[PBEsol on HSE06 geometries] wurtzite GaN (space group P63mc, hexagonal), titanium-on-gallium substitution, charge 0, spin 1/2, about Cs symmetry, nucleus: Ga with 4 N at 1.94 to 1.96 Å, 3.16 Å from the atom with the most spin, mean of 2 alike (remark: the isotropic part lacks core polarization): A_iso(⁶⁹Ga) = 67.5 MHz, Ga-69 dipolar hyperfine constant A_dip (A∥ = A_iso + 2A_dip) = 1.28 MHz